amorphous Sn-Ga-O (cation ratio Sn:Ga = 79:21)
functional: r2SCAN+rVV10
remark: a learned potential made the glass
density: 6.435 g/cm³
Young's modulus: 133 GPa
mean coordination of the cations: 5.70
mean bond length: 2.043 Å
formation energy: -1.78 eV/atom

amorphous Zr-Ti-Ta-Si (21 at.% Ti, 13 at.% Ta and 6 at.% Si, balance Zr)
functional: DFT-r2SCAN
remark: a learned potential made the glass
density: 7.191 g/cm³
mean coordination: 12.2
mean bond length: 3.088 Å
formation energy: 0.0336 eV/atom

amorphous aluminum calcium silicon oxide (Al0.47Ca0.36Si0.17O1.405)
functional: r2SCAN+rVV10
remark: a learned potential made the glass
density: 2.921 g/cm³
Young's modulus: 92.2 GPa
mean coordination of the cations: 4.85
mean bond length: 2.036 Å
formation energy: -3.25 eV/atom

amorphous As16Ge13Se71
functional: r2SCAN+rVV10
remark: a learned potential made the glass
density: 4.280 g/cm³
Young's modulus: 13.9 GPa
mean coordination: 2.42
mean bond length: 2.394 Å
formation energy: -0.0879 eV/atom

amorphous Te-Ge-In (38 at.% Ge and 19 at.% In, balance Te)
functional: r2SCAN+rVV10
remark: a learned potential made the glass
density: 5.694 g/cm³
Young's modulus: 33.5 GPa
mean coordination: 3.28
mean bond length: 2.750 Å
formation energy: -0.0468 eV/atom

amorphous Ta72Te28 oxide
functional: r2SCAN+rVV10
remark: a learned potential made the glass
density: 6.893 g/cm³
Young's modulus: 71.7 GPa
mean coordination of the cations: 5.21
mean bond length: 1.954 Å
formation energy: -2.54 eV/atom

amorphous Se-Ge-Sb (15 at.% Ge and 10 at.% Sb, balance Se)
functional: r2SCAN+rVV10
remark: a learned potential made the glass
density: 4.465 g/cm³
Young's modulus: 16.0 GPa
mean coordination: 2.44
mean bond length: 2.441 Å
formation energy: -0.107 eV/atom

amorphous Sb33Se36Te31
functional: r2SCAN+rVV10
remark: a learned potential made the glass
density: 5.485 g/cm³
Young's modulus: 20.2 GPa
mean bond length: 2.740 Å
formation energy: -0.0881 eV/atom

amorphous Mg50Al45Si5 oxide
functional: a learned potential
density: 2.891 g/cm³
number density: 85.92 atoms/nm³
mean coordination of the cations: 4.54

amorphous Sb27As22Sn15Te36
functional: r2SCAN+rVV10
remark: a learned potential made the glass
density: 5.906 g/cm³
Young's modulus: 27.6 GPa
mean coordination: 2.93
mean bond length: 2.832 Å
formation energy: 0.00396 eV/atom

amorphous aluminum titanium yttrium oxide (Al0.59Ti0.24Y0.17O1.62)
functional: r2SCAN+rVV10
remark: a learned potential made the glass
density: 3.741 g/cm³
Young's modulus: 129 GPa
mean coordination of the cations: 5.18
mean bond length: 1.954 Å
formation energy: -3.36 eV/atom

amorphous Ti73Al18Si9 oxide
functional: r2SCAN+rVV10
remark: a learned potential made the glass
density: 3.590 g/cm³
Young's modulus: 119 GPa
mean coordination of the cations: 5.21
mean bond length: 1.892 Å
formation energy: -3.23 eV/atom